amorphous gallium zinc oxide with an atomic Ga:Zn ratio of 1:2, Zn atom (neighbours O at 1.93, 1.95 and 1.96 Å; H at 1.68 Å; nearest metal Zn at 2.89 Å; 1.68 Å from the defect) at interstitial H (charge 0; as H on metal; nearest metals Zn at 1.7 Å, Zn at 1.9 Å, Ga at 2.9 Å, Zn at 3.6 Å and Ga at 3.7 Å)
functional: HSE06 on r²SCAN geometries
remark: a learned potential made the glass; the structure isn't a minimum in HSE06; the isotropic part lacks core polarization; this form is never the stable one in HSE06
⁶⁷Zn isotropic hyperfine parameter A_iso: -64.7 MHz
smallest-magnitude principal value of the ⁶⁷Zn hyperfine tensor: -45.6 MHz
principal value of A(⁶⁷Zn) with the second-largest magnitude: -62.8 MHz
principal value of A(⁶⁷Zn) with the largest magnitude: -85.6 MHz

chlorinated rutile TiO2(110), with 2.6 terminal Cl and 2.6 bridging Cl per nm², surface Ti atom (bonded to 6 O; 2.3 Å below the surface's top heavy atom)
functional: HSE06 ΔSCF on r²SCAN+rVV10 geometries
remark: its lab check passed, but had no case like this; the substrate's Ti line converged slowly; less sure for a transition metal in a compound
Ti 2p3/2 BE shift from the substrate signal: -0.60 eV

aqueous cleavage of the Si-O bond of Si(C2H5)(OH)2-OSiH3 (a cluster model of a low-k film or a silane's monolayer) by water (helped by H3PO4), 3 added explicit waters, c(etchant) = 1 mol/L, along the associative path
functional: ωB97M-V/C-PCM//B3LYP-D4
remark: this method missed its lab check
ΔG‡ at 25 °C (maximum rise in G from the reactants or any prior minimum): 108.5 kJ mol⁻¹
decadic logarithm of the Eyring–Polanyi rate per bond in s⁻¹ at 25 °C with etchant at 1 mol dm⁻³: -6.2

gas-phase reaction HfCp2Cl2 + Si(OH)(NH2)3 → Hf(OSi(NH2)3)Cp2Cl + HCl, second reactant: a molecular model of a silanol on nitride; surface modeled: silicon nitride
functional: transition-state theory with Eckart tunneling on ωB97M-V//ωB97X-D3(BJ)
remark: not checked against measurements; overstated, as the saddle lies below the reactants
log10 of the bimolecular rate constant in cm³/(molecule·s) at 100 °C (high-pressure limit): -15.6
log10 of the bimolecular rate constant in cm³/(molecule·s) at 200 °C (high-pressure limit): -15.8
log10 of the bimolecular rate constant in cm³/(molecule·s) at 300 °C (high-pressure limit): -16.0
log10 of the bimolecular rate constant in cm³/(molecule·s) at 400 °C (high-pressure limit): -16.0

PbTaSe₂ [P-6m2, No. 187], r²SCAN geometry
functional: r²SCAN + Boltzmann transport with a constant mean free path
remark: this method missed its lab check; the lattice has imaginary phonons at 295 K in one or more functionals; so anisotropic that a polycrystal's value can lie far from the mean
Hall carrier concentration n_H at 295 K (from the magnitude of the mean R_H): 1.36 ×10²² cm⁻³
295 K Hall mobility per nm of MFP: 2.36 cm²/Vs

the aqueous cleavage of the Si-Ge bond of Si(GeH3)(OH)2-GeH3 (a cluster model of SiGe) by HF, 3 further explicit waters, etchant at 1 mol/L, associative path
functional: LC-ωPBE-D3(BJ)/SMD//B3LYP-D4
remark: this method missed its lab check; the vibrations don't confirm a saddle
Gibbs energy at 25 °C of the second transition state, where the silicon–germanium bond breaks, referenced to infinitely separated reactants: 71.9 kJ mol⁻¹

fragmentation of adsorbed SiFCH₃ into CH₃ and SiF adspecies on Si-terminated NbSi₂(10-12)
functional: r²SCAN+rVV10//rev-vdW-DF2
remark: the same calculation in rev-vdW-DF2 missed its lab check
E_TS − E_IS, with the adsorbed reactant as initial state: 0.92 eV

amorphous indium gallium oxide with an atomic In:Ga ratio of 3:1, O atom (bonded to 2 In and 1 Ga; 2.90 Å from the defect) at an O vacancy (charge 0; the missing O was bonded to 2 In and 1 Ga; nearest metals Ga at 1.6 Å, In at 2.2 Å, In at 2.6 Å, Ga at 3.0 Å and In at 3.6 Å)
functional: HSE06 on r²SCAN geometries
remark: such values missed their lab check; a learned potential made the glass
¹⁷O quadrupole coupling constant (C_Q): 3.82 MHz

HfZrO₄ [Pc, No. 7], Nᵢ, polar orthorhombic phase, Hf and Zr in alternate (001) planes, charge +2, spin 1/2, about C1 symmetry, nucleus: Zr with 6 O at 2.06 to 2.25 Å and 1 N at 2.16 Å, 2.16 Å from the atom with the most spin
functional: r²SCAN on HSE06 geometries
remark: the isotropic part is numerically unsure by about 3 MHz; the isotropic part lacks core polarization; in a test radical the isotropic part was over 25% off the all-electron value
isotropic ⁹¹Zr HFCC: 6.66 MHz

N₂H₄(ads) → 2 NH₂(ads) on Mo(111)
functional: optB88-vdW//rev-vdW-DF2
remark: the same calculation in rev-vdW-DF2 missed its lab check
E_TS − E_IS, with the adsorbed reactant as initial state: 0.22 eV
transition-state energy relative to the gas-phase reactant: -1.24 eV

AlN(0001), with NH2 on three in four of the top Al atoms and NH3 on the rest, carrying the product of N-H* + Ru(EtCp)2 → N-Ru(EtCp)* + EtCpH, reaction Ru(EtCp)* + H2 → RuH* + EtCpH, 1.00 nm² supercell, gas pressure 10 Pa
functional: transition-state theory on r²SCAN+rVV10
remark: not checked against measurements; a higher saddle may lie on the way; the polar slab has an unscreened field; the precursor's own reaction is doubtful; the reference surface relaxed to a lower form
Arrhenius activation energy of the reaction from the adsorbed state at 250 °C: 1.37 eV
log10(A / s⁻¹) for the reaction from the adsorbed state at 250 °C: 9.8
log10 of the first-order rate constant for reaction of the adsorbed species, in s⁻¹, at 250 °C: -3.4
log10 of the back-reaction rate constant in s⁻¹ at 250 °C: 10.2
lg(r_f / s⁻¹) per site, reverse reaction excluded, T = 250 °C: -10.8

isolated neutral Sr–Mo diatomic system, pair energy minus the sum of the isolated-atom energies, lowest state found
functional: scalar-relativistic Hartree-Fock
remark: not checked against measurements
pair potential V(r) at r = 1.4 Å: 41.07 eV
pair potential V(r) at r = 1.5 Å: 28.32 eV
pair potential V(r) at r = 1.6 Å: 19.90 eV
pair potential V(r) at r = 1.8 Å: 10.73 eV
pair potential V(r) at r = 2 Å: 6.403 eV
pair potential V(r) at r = 2.2 Å: 4.107 eV

gas-phase dissociation Ru(allyl)(CO)2⁻ → Ru(allyl)(CO)⁻ + CO
functional: ωB97M-V//ωB97X-D3(BJ)
remark: not checked against measurements; a ground state's spin is unsure
dissociation energy at 0 K: 2.62 eV

Cl⁻ production by DEA to gas-phase WH₂Cl with WH₂ as the neutral fragment
functional: ωB97M-V//ωB97X-D3(BJ)
remark: not checked against measurements
thermochemical reaction threshold ΔE(0 K): 0.93 eV

aqueous [ReO₃(H₃SiO₄)(H₂O)₂] complex, distorted octahedral, singlet, ligand bound by 1 O, protonated at O ×3; ligand, in any protonation state: silicate
functional: B3LYP-D4/C-PCM with no outer waters
r(Re–O_lig): 1.957 Å
shortest bond length from Re to oxo: 1.715 Å
longest bond length from Re to oxo: 1.729 Å
shortest Re–O(water) distance: 2.317 Å
longest Re–OH2 bond length: 2.322 Å

gaseous SiMe3(NiPr2), name: (diisopropylamino)trimethylsilane
functional: r²SCAN-D4//ωB97X-D3(BJ)
remark: not checked against measurements
ionization energy without geometry relaxation: 7.31 eV
adiabatic ionisation energy: 6.95 eV

SiHMe3 adsorbed on bare Si0.5Ge0.5(100), with buckled dimers (p(2×2)), adsorbed as the whole molecule, 0.82 per square nanometre
functional: r²SCAN+rVV10
remark: this method missed its lab check; one random arrangement of the alloy
adsorption energy, defined as E(adsorbate/surface) − E(surface) − E(free adsorbate): -0.88 eV

AlAs, W_Al, defect charge +1, spin moment 2 μ_B, phonon-electron scattering not included
functional: HSE06 (partly with r²SCAN force constants) + T-matrix and Boltzmann transport
remark: the same calculation in r2SCAN missed its lab check on dopants that give free carriers; the defect's scattering is probably a little low; leaves out scattering by the defect's spin or reorientation
defect concentration n_d that lowers κ_L by 10% at 300 K: 1.8e+18 cm⁻³
defect concentration n_d that lowers κ_L by 50% at 300 K: 3e+19 cm⁻³

α-cristobalite SiO2(101) with 4.9 single silanols per nm², etch step (*O)2SiF2 + FNO(g) → (*O)SiF3 + *ONO (FNO breaking the Si-O back bond; once the site has reacted with 1 HF), 1.63 nm² cell
functional: r²SCAN+rVV10
zero-point energy correction to the barrier relative to the adsorbed reactant: 0.00 eV
ZPE correction to the transition-state energy relative to the separated reactants: 0.03 eV
zero-point vibrational energy (ZPVE) correction to the pre-reaction adsorption energy: 0.03 eV
change in zero-point energy from the separated reactants to the product: 0.05 eV

180° ferroelectric domain wall lying in the (10-10) plane of wurtzite GaN, m-plane IDB*, +5% basal-plane biaxial strain
functional: LDA on r²SCAN+rVV10 geometries
remark: not checked against measurements
DW energy: 253.5 mJ/m²
barrier to domain-wall propagation by one step, whole wall moving together: 391.4 mJ/m²

an isolated pair of neutral Ar and Sc atoms, lowest electronic state found, relative to the separate atoms
functional: scalar-relativistic Hartree-Fock
remark: not checked against measurements
pair potential V(r) at r = 0.2 Å: 7396.0 eV
pair potential V(r) at r = 0.25 Å: 4774.2 eV
pair potential V(r) at r = 0.3 Å: 3172.5 eV
pair potential V(r) at r = 0.35 Å: 2172.8 eV
pair potential V(r) at r = 0.4 Å: 1546.7 eV
pair potential V(r) at r = 0.45 Å: 1138.5 eV

MgO [Fm-3m], Ge on Mg's site
functional: r²SCAN with HSE06 band edges
remark: a further charge may be stable
max. stable charge state q: 2 e
minimum stable charge q_min: 0.00 e

V_O defect in amorphous In-Ga oxide, In/Ga = 2/1, 180-atom supercell, sample 1
functional: HISS + transition-state theory with r²SCAN prefactors
remark: a learned potential made the glass; not checked against measurements
log10(D [cm²/s]) (q = +2, T = 100 °C): -19.6
log10(D [cm²/s]) (q = +2, T = 200 °C): -15.6
log10(D [cm²/s]) (q = +2, T = 300 °C): -13.0
log10(D [cm²/s]) (q = +2, T = 400 °C): -11.2

single adsorbed Cu atom on Cu(111) with I coadsorbed at 0.25 ML
functional: transition-state theory on RPBE with r²SCAN+rVV10's prefactor
remark: not checked against measurements; the added element's arrangement is assumed; only a scale, as the barrier is under 3 kT
single-path hopping rate in the most favorable direction at 250 °C: 1.4e+11 s⁻¹
single-path hopping rate in the most favorable direction at 400 °C: 2.6e+11 s⁻¹

amorphous 1:4:1 indium-gallium-zinc oxide, O atom (bonded to 1 In, 2 Ga and 1 Zn; 2.81 Å from the defect) at interstitial H (charge -1; as a hydroxyl; nearest metals Ga at 2.4 Å, Ga at 2.5 Å, In at 2.6 Å, Ga at 2.7 Å and In at 2.9 Å)
functional: DFT (r2SCAN)
remark: not checked against measurements; a learned potential made the glass; metals trap two of the electrons, and in HSE06 such forms are almost never as stable as charge +1; includes a lasting rearrangement of the glass; without the cell's charged background, about 0.2 eV higher per unit of positive charge; with the core hole its sign may differ
initial-state O 1s core-level shift (CLS) from the mean O binding energy in the defect-free film: 0.74 eV
initial-state chemical shift of the O 1s XPS binding energy from the same atom's defect-free value: 0.21 eV

amorphous 1:3:2 indium-gallium-zinc oxide, O atom (bonded to 1 In, 1 Ga and 2 Zn; 3.34 Å from the defect) at an O vacancy (charge 0; the missing O was bonded to 1 In, 1 Ga and 1 Zn; nearest metals Ga at 1.4 Å, Zn at 1.6 Å, In at 2.4 Å, Ga at 3.1 Å and In at 3.4 Å)
functional: DFT (r2SCAN)
remark: not checked against measurements; a learned potential made the glass; with the core hole its sign may differ
initial-state O 1s core-level shift (CLS) from the mean O binding energy in the defect-free film: -0.01 eV
initial-state chemical shift of the O 1s XPS binding energy from the same atom's defect-free value: -0.08 eV

CH₂NH on Si-terminated tetragonal MoSi₂(112)
functional: rev-vdW-DF2
remark: this method missed its lab check on binding energies
harmonic Gibbs free energy of adsorption at 10 Pa and 200 °C: -0.43 eV
harmonic Gibbs free energy of adsorption at 10 Pa and 300 °C: -0.16 eV
harmonic Gibbs free energy of adsorption at 10 Pa and 400 °C: 0.10 eV

amorphous InGaZnO₄ with a low mass density of 4.75 g cm⁻³, O atom (bonded to 2 In, 1 Ga and 1 Zn; 2.34 Å from the defect) at an O vacancy (charge +2; the missing O was bonded to 1 In, 1 Ga and 1 Zn; nearest metals Zn at 1.7 Å, In at 2.3 Å, Ga at 2.3 Å, Ga at 3.3 Å and Zn at 3.5 Å)
functional: LAK on r²SCAN geometries
remark: such values missed their lab check; a learned potential made the glass
¹⁷O quadrupole coupling constant (C_Q): -4.22 MHz

ZrSiO₄ (amorphous), one He atom, at one cell's limiting aperture, a ring window of 3 Zr, 2 Si and 5 O atoms, centered 1.99 Å from the closest atom of the undeformed glass, nearest contact He–O 2.15 Å
functional: rev-vdW-DF2 on r²SCAN+rVV10 geometries
remark: the same calculation in r2SCAN+rVV10 missed its lab check on average over such films; a learned potential made the glass
bottleneck energy of the easiest permeation path through the glass, relative to the permeant in vacuum: 0.69 eV
activation energy for diffusion, from the most stable site to the top of the easiest path through the glass: 0.74 eV

fragmentation of gaseous ZnCl(O₂CH) into ZnCl and O₂CH⁻ upon electron capture
functional: ωB97M-V//ωB97X-D3(BJ)
remark: not checked against measurements
thermochemical reaction threshold ΔE(0 K): 0.96 eV

complex of added fluorine and a trivalent carbon center (back-bonded to three Si) near the interface in Al₂O₃-covered 4H-SiC(0001), 1.0 Å deep in 4H-SiC, interface 2, C-face (000-1) 4H-SiC/Al₂O₃
functional: hybrid DFT (HSE06)
remark: one site in one model
total spin magnetic moment (q = 0): 0.00 Bohr magnetons
F–C bond length, the shortest bond of the F atom, in charge state 0: 1.442 Å
atomic charge of F in the intrinsic atomic orbital basis, charge state 0: -0.30 e

the reaction RuO(hfac)* → RuO* + hfac* on Ru(0001), hfac: hexafluoroacetylacetonate
functional: RPBE//rev-vdW-DF2
E_TS − E_IS, with the adsorbed reactant as initial state: 0.61 eV